Computed values

1. rhombohedral Al7Au3Ho (#167), (11-23) slab: r2SCAN+rVV10 specific surface energy 1.53 J m⁻²
2. trigonal AlGeP (#156), (01-12) slab: r²SCAN (remark: may be polar) specific surface energy 1.17 J m⁻²
3. B2 ZnMn, (110) slab: r²SCAN specific surface energy 1.49 J m⁻²
4. Sc2SnTe (R-3m), (10-14) surface: r²SCAN specific surface energy 0.58 J m⁻²
5. trigonal GaLaGeH (#156), (10-11) slab: r2SCAN+rVV10 specific surface energy 0.63 J m⁻²
6. Au2Al3 (P-3m1), (0001) surface: r²SCAN specific surface energy 0.86 J m⁻²
7. tetragonal Be5Te3Se2 (#119), (100) slab: r2SCAN+rVV10 specific surface energy 0.58 J m⁻²
8. Ga4As3P (P-43m), (110) surface: r²SCAN specific surface energy 0.76 J m⁻²
9. tetragonal AlGaCdSe4 (#82), (101) slab: r²SCAN (remark: may be polar) specific surface energy 0.46 J m⁻²
10. La4CoSn (C2/m), (11-1) surface, no spin: PBEsol specific surface energy 0.85 J m⁻²
11. tetragonal SnHgAg2Te4 (#121), (101) slab: r²SCAN specific surface energy 0.24 J m⁻²
12. Ca5Al2Bi6 (Pbam), (201) surface: r2SCAN+rVV10 specific surface energy 0.63 J m⁻²
13. hexagonal InPtTb (#189), (30-32) slab: r²SCAN specific surface energy 1.22 J m⁻²
14. orthorhombic ZnBa2As2 (#72), (110) slab: r2SCAN+rVV10 specific surface energy 0.62 J m⁻²
15. monoclinic RuNb4 (#12), (001) slab: r²SCAN specific surface energy 2.60 J m⁻²
16. orthorhombic CoFe5 (#65), (150) slab: r²SCAN specific surface energy 2.66 J m⁻²
17. orthorhombic Au2SrGeS4 (#23), (001) slab: r2SCAN+rVV10 specific surface energy 0.21 J m⁻²
18. orthorhombic Ti4Bi4SrO15 (#36), (010) slab: r²SCAN (remark: perhaps lowered by a distortion) specific surface energy 0.96 J m⁻²
19. orthorhombic Cu2BaS2, (111) slab: r²SCAN specific surface energy 0.60 J m⁻²
20. In3SbS6 (P21/m), (100) surface: r2SCAN+rVV10 specific surface energy 0.33 J m⁻²
21. Ca3Ni2Sn7 (Cmmm), (151) surface, no spin: r2SCAN+rVV10 specific surface energy 0.78 J m⁻²
22. ZrSn4O10 (P-1), (012) surface: r²SCAN specific surface energy 1.43 J m⁻²
23. Co3Ni13 (Amm2), (111) surface: r2SCAN+rVV10 specific surface energy 2.65 J m⁻²
24. ThMg (P4/nmm), (001) surface: PBEsol specific surface energy 0.79 J m⁻²
25. trigonal ZnMgTeSe (#156), (01-13) slab: r²SCAN (remark: perhaps lowered by a distortion) specific surface energy 0.54 J m⁻²
26. orthorhombic WLuN2 (#62), (110) slab: r2SCAN+rVV10 specific surface energy 2.77 J m⁻²
27. tetragonal SnHgCuAgTe4 (#82), (110) slab: r²SCAN specific surface energy 0.33 J m⁻²
28. orthorhombic InZnAgSe3 (#20), (110) slab: r2SCAN+rVV10 specific surface energy 0.53 J m⁻²
29. rhombohedral GeSb2S4 (#160), (10-17) slab: r2SCAN+rVV10 specific surface energy 0.28 J m⁻²
30. cubic AlCo4Fe3 (#229), (321) slab: r²SCAN specific surface energy 2.89 J m⁻²
31. MgHgZn2Se4 (I-42m), (103) surface: r²SCAN specific surface energy 0.47 J m⁻²
32. scheelite-type YAsO4 (I41/a), (001) surface: r²SCAN specific surface energy 0.92 J m⁻²